Simulation summary

vdW-DF-cx predicts that HfFePd6 (P4/mmm) (-2.4% biaxial strain in the (001) plane) has a DOS within ~0.2 eV of E_F of 0.437 states/eV per atom, a spin polarisation of the electronic states near the Fermi level of -18.97 % and a maximum site-projected spin moment of 3.285 μB.
PBEsol gives RbNaLiNiO2 (I-4m2) (on the lattice of KNaLiNiO2) a DOS within ~0.2 eV of E_F of 0.753 states/eV per atom, a spin polarisation of the electronic states near the Fermi level of -100 % and a maximum site-projected spin moment of 0.732 μB.
r²SCAN+rVV10 gives CoIrScGe (#216) (on the lattice of ScIrCoSn) a DOS within ~0.2 eV of E_F of 0.356 states/eV per atom, an avg. Fermi velocity v_F of 4.931 10⁵ m/s, a spin polarisation of the electronic states near the Fermi level of 58.96 % and a maximum site-projected spin moment of 1.463 μB.
PBEsol predicts that Al2Rh4FeAg (#123) has a DOS within ~0.2 eV of E_F of 0.497 states/eV per atom, a spin polarisation of the electronic states near the Fermi level of -1.54 %, a G_Hill of 77.88 GPa, a Young's modulus (Voigt–Reuss–Hill average) of 207.7 GPa, a c11 of 329.4 GPa and a c12 of 115.7 GPa.
LDA predicts that SnCoIrMn (#216) has a DOS within ~0.2 eV of E_F of 0.298 states/eV per atom, an avg. Fermi velocity v_F of 5.598 10⁵ m/s, a spin polarisation of the electronic states near the Fermi level of 74.62 % and a maximum site-projected spin moment of 3.465 μB.
WC gives SnFe4C2Se (#187) (on the lattice of V4SnC2Se) a DOS within ~0.2 eV of E_F of 0.934 states/eV per atom, a spin polarisation of the electronic states near the Fermi level of -41.15 % and a maximum site-projected spin moment of 2.032 μB.
AM05 predicts that Ni3Pt2V3Mn2 (#123) has a DOS within ~0.2 eV of E_F of 1.059 states/eV per atom, a spin polarisation of the electronic states near the Fermi level of -12.62 % and a maximum site-projected spin moment of 3.091 μB.
BLYP predicts that Au6PdMg (#139) (-0.8% biaxial strain in the (001) plane) has a DOS within ~0.2 eV of E_F of 0.290 states/eV per atom.
vdW-DF gives CoIrHfSc (#216) (+1% biaxial strain in the (110) plane) a DOS within ~0.2 eV of E_F of 0.609 states/eV per atom, an avg. Fermi velocity v_F of 3.677 10⁵ m/s, a spin polarisation of the electronic states near the Fermi level of 8.65 % and a maximum site-projected spin moment of 0.879 μB.
PBEsol predicts that In3Se (Imm2) (on the lattice of In3Te) has a DOS within ~0.2 eV of E_F of 0.290 states/eV per atom and an avg. Fermi velocity v_F of 8.888 10⁵ m/s.
PBEsol gives Bi2ZnHf6 (#189) a DOS within ~0.2 eV of E_F of 0.424 states/eV per atom.
PBEsol gives Co8Fe (#139) (+2% uniaxial strain along [110]) a DOS within ~0.2 eV of E_F of 1.056 states/eV per atom, a spin polarisation of the electronic states near the Fermi level of -69.18 %, a maximum site-projected spin moment of 2.587 μB, an E_strain of 2.607 meV per atom and a uniaxial stress σ (positive in tension) of 3.823 GPa.